## 3C-SiC (space group F-43m) with 0.926% of the C atoms replaced by Sb (4.5×10²⁰ cm⁻³), periodically repeated neutral dopants, lattice constants fixed at the undoped r2SCAN values, no SOC
TASK on r²SCAN geometries results
remark: the same calculation in HSE06 missed its lab check
calculated dopant-induced band-gap change ΔEg between host-derived band edges: -0.232 eV

## heavily doped InAs (F-43m) with 3.7% substitution of In by Sn ([Sn] = 6.6×10²⁰ cm⁻³), ordered neutral dopants, r2SCAN+rVV10 lattice parameters of the pristine host, spin-orbit coupling neglected
LAK on r²SCAN geometries results
remark: the same calculation in HSE06 missed its lab check
calculated dopant-induced band-gap change ΔEg between host-derived band edges: -0.086 eV

## F-43m 3C-SiC with Ga impurities filling 3.7% of the Si sites (N_Ga = 1.8×10²¹ cm⁻³), periodically repeated neutral dopants, lattice constants fixed at the undoped r2SCAN values, no SOC
r2SCAN meta-GGA results
remark: the same calculation in HSE06 missed its lab check
calculated dopant-induced band-gap change ΔEg between host-derived band edges: -0.082 eV

## InP (F-43m) with C on 1.56% of the P sites (3.1×10²⁰ cm⁻³), periodic array of neutral dopants, at the undoped r2SCAN+rVV10 lattice, no spin-orbit coupling
r2SCAN meta-GGA results
remark: the same calculation in HSE06 missed its lab check
calculated dopant-induced band-gap change ΔEg between host-derived band edges: -0.057 eV